DFT results

At the r²SCAN level, PtAlSi (F-43m) shows a volume of 16.2 Å³ per atom.
At the r²SCAN level, NaTi17Ta3C14O10 (P-3m1) shows a volume of 11.2 Å³ per atom.
According to r²SCAN, orthorhombic Sr$_{2}$NiCu (Amm2, #38) has a volume of 26.9 Å³ per atom.
According to r2SCANh, Ca2ZrO3 (P63/mmc) has a volume of 12.8 Å³ per atom.